{"compound": "amorphous InGaZnO4 of low density (4.75 g/cm³)", "system": "O atom (bonded to 2 In and 1 Ga; 2.93 Å from the defect) at interstitial H (charge +1; as a hydroxyl; nearest metals In at 2.5 Å, In at 2.6 Å, In at 2.7 Å, Zn at 2.9 Å and Ga at 3.2 Å)", "method": "HSE06 on r²SCAN geometries", "remark": "such values missed their lab check; a learned potential made the glass", "quadrupole coupling C_Q of ¹⁷O [MHz]": 5.48}